First-principles data

When Sr3Au4Sb2 (strontium gold antimonide) (space group C2/m, monoclinic) is calculated with r²SCAN+rVV10, the C11 is 89.2 GPa, the C12 is 51.4 GPa, the C13 is 36.8 GPa, the C22 is 129 GPa, the C23 is 51.3 GPa and the C33 is 87.1 GPa.

We ran r²SCAN on Zr2Au (space group C2/m) and found that its C46 is 3.7 GPa.

We ran r²SCAN+rVV10 on Zr4AsTe5 (space group C2/m) and found that its C11 is 130 GPa, its C12 is 18.0 GPa, its C13 is 17.4 GPa, its C22 is 119 GPa, its C23 is 46.2 GPa and its C33 is 107 GPa.

When PtSeS (space group P21/m, monoclinic) is calculated with r²SCAN+rVV10, the C44 is 65.8 GPa, the C55 is 22.8 GPa, the C66 is 22.8 GPa, the C15 is 0.4 GPa, the C25 is -14.9 GPa and the C35 is 14.0 GPa.

We ran r²SCAN+rVV10 on Ba2Al2As3 (barium aluminum arsenide) (space group C2/m, monoclinic) and found that its C46 is 7.6 GPa.

We ran r²SCAN on the Ti-Mn-Ru compound TiMnRu2 (space group Fm-3m, cubic) and found that its C11 is 338 GPa, its C12 is 150 GPa and its C44 is 114 GPa.

When HfPt8 (space group I4/mmm) is calculated with r²SCAN, the C11 is 383 GPa, the C12 is 174 GPa, the C13 is 219 GPa, the C33 is 340 GPa, the C44 is 110 GPa and the C66 is 65.0 GPa.

We ran r²SCAN on the Mg-Ti-Co compound MgTi5Co6 (space group Immm, orthorhombic) and found that its C11 is 277 GPa, its C12 is 89.3 GPa, its C13 is 87.2 GPa, its C22 is 266 GPa, its C23 is 91.7 GPa and its C33 is 271 GPa.

When the Sr-Ag-Zn compound SrAg2Zn (space group Pnma, orthorhombic) is calculated with r²SCAN (remark: elastically unstable), the C11 is 75.4 GPa, the C12 is 43.1 GPa, the C13 is 40.4 GPa, the C22 is 97.9 GPa, the C23 is 40.4 GPa and the C33 is 63.9 GPa.

When TlCu3S2 (thallium copper sulfide) (space group C2/m, monoclinic) is calculated with r²SCAN, the C46 is 5.5 GPa.

We ran r²SCAN+rVV10 on C7H7N2O8Pr (space group P-1, triclinic) and found that its C24 is 2.8 GPa, its C25 is 10.6 GPa, its C26 is -8.3 GPa, its C34 is -3.5 GPa, its C35 is 5.9 GPa and its C36 is -4.5 GPa.

When La2CoF8 (lanthanum cobalt fluoride) (space group C2/m, monoclinic) is calculated with r²SCAN+U, the C46 is 11.4 GPa.

We ran r²SCAN+rVV10 on C11H11ClN2O3 (space group P-1, triclinic) and found that its C24 is -8.2 GPa, its C25 is -6.4 GPa, its C26 is 1.6 GPa, its C34 is -0.2 GPa, its C35 is -5.8 GPa and its C36 is 1.2 GPa.

When BaTi2O5 (space group C2) is calculated with r²SCAN, the C44 is 94.1 GPa, the C55 is 76.5 GPa, the C66 is 86.8 GPa, the C15 is 13.2 GPa, the C25 is -11.3 GPa and the C35 is -1.2 GPa.

When Y4Ga2O9 (yttrium gallium oxide) (space group P21/c, monoclinic) is calculated with r²SCAN, the C44 is 64.2 GPa, the C55 is 64.6 GPa, the C66 is 67.3 GPa, the C15 is 10.8 GPa, the C25 is -0.8 GPa and the C35 is 7.4 GPa.

When Sr6PdAu (space group R-3) is calculated with r²SCAN, the C11 is 29.7 GPa, the C12 is 10.1 GPa, the C13 is 11.4 GPa, the C33 is 37.4 GPa, the C44 is 9.8 GPa and the C14 is -2.2 GPa.

We ran r²SCAN on the V-Rh-Pd compound V2RhPd6 (space group C2/m, monoclinic) and found that its C44 is 112 GPa, its C55 is 103 GPa, its C66 is 116 GPa, its C15 is -6.4 GPa, its C25 is 9.2 GPa and its C35 is 0.6 GPa.

When C14H20N6NiS4 (space group P-1, triclinic) is calculated with r²SCAN+rVV10, the C44 is 10.3 GPa, the C55 is 1.1 GPa, the C66 is 2.7 GPa, the C14 is -0.9 GPa, the C15 is -0.6 GPa and the C16 is 0.8 GPa.

We ran r²SCAN on the Ba-Mg-Au compound Ba5Mg4Au4 (space group I4/m, tetragonal) and found that its C16 is 1.5 GPa.

We ran r²SCAN+U on Bi5CoFe4O15 (bismuth cobalt iron oxide) (space group P1, triclinic) and found that its C24 is -23.6 GPa, its C25 is -13.2 GPa, its C26 is -19.2 GPa, its C34 is -7.3 GPa, its C35 is 0.8 GPa and its C36 is 7.8 GPa.

When Mn2Ge (manganese germanide) (space group P63/mmc, hexagonal) is calculated with r²SCAN, the C11 is 167 GPa, the C12 is 91.8 GPa, the C13 is 20.2 GPa, the C33 is 189 GPa and the C44 is 34.9 GPa.

When the Nb-Fe-Pd compound NbFePd4 (space group Cmmm, orthorhombic) is calculated with r²SCAN, the C11 is 228 GPa, the C12 is 149 GPa, the C13 is 160 GPa, the C22 is 263 GPa, the C23 is 145 GPa and the C33 is 226 GPa.

We ran r²SCAN on CaAl2F8 (calcium aluminum fluoride) (space group C2/c, monoclinic) and found that its C46 is -12.8 GPa.

When ScZr2NbO (scandium zirconium niobium oxide) (space group P4/mmm, tetragonal) is calculated with r²SCAN, the C11 is 212 GPa, the C12 is 95.5 GPa, the C13 is 107 GPa, the C33 is 195 GPa, the C44 is 86.5 GPa and the C66 is 93.1 GPa.

We ran r²SCAN on the Ta-V-Mo compound Ta3VMo8 (space group Immm, orthorhombic) and found that its C11 is 392 GPa, its C12 is 207 GPa, its C13 is 156 GPa, its C22 is 396 GPa, its C23 is 156 GPa and its C33 is 432 GPa.

When the Ba-Pd-Ga compound BaPd2Ga (space group Pmmn, orthorhombic) is calculated with r²SCAN, the C44 is 15.1 GPa, the C55 is 9.2 GPa and the C66 is 28.9 GPa.

We ran r²SCAN on Ag5F7 (space group P-1) and found that its C44 is 14.4 GPa, its C55 is 9.0 GPa, its C66 is 22.3 GPa, its C14 is -3.3 GPa, its C15 is 5.1 GPa and its C16 is -8.6 GPa.

We ran r²SCAN+rVV10 on ZrVSe4 (space group C2/m) and found that its C44 is 32.3 GPa, its C55 is 23.7 GPa, its C66 is 13.2 GPa, its C15 is -9.6 GPa, its C25 is -2.5 GPa and its C35 is -21.7 GPa.

We ran r²SCAN on Ta2Nb2Ru (space group I4/mmm) and found that its C11 is 347 GPa, its C12 is 174 GPa, its C13 is 147 GPa, its C33 is 345 GPa, its C44 is 77.9 GPa and its C66 is 72.2 GPa.

We ran r²SCAN on the V-Ni-Rh compound V2Ni8Rh (space group C2/m, monoclinic) and found that its C44 is 151 GPa, its C55 is 74.3 GPa, its C66 is 148 GPa, its C15 is -26.5 GPa, its C25 is 1.1 GPa and its C35 is 27.5 GPa.

We ran r²SCAN on CsIn(HPO4)2 (space group P-1, triclinic) and found that its C44 is 30.1 GPa, its C55 is 22.2 GPa, its C66 is 26.8 GPa, its C14 is 2.6 GPa, its C15 is 1.6 GPa and its C16 is 3.3 GPa.

When the La-Sc-Au compound La5Sc4Au4 (space group I4/m, tetragonal) is calculated with r²SCAN, the C11 is 72.1 GPa, the C12 is 36.3 GPa, the C13 is 44.1 GPa, the C33 is 66.1 GPa, the C44 is 24.2 GPa and the C66 is 13.8 GPa.